Computed values

Ba vacancy in BaCa(CO3)2 in P21/m was studied in r2SCAN with HSE06 band edges (remark: further charges may be stable), where its charge-state transition level (−/2−) referenced to the VBM equals 2.14 eV and its charge-state transition level (−/2−) under the CBM equals 4.58 eV.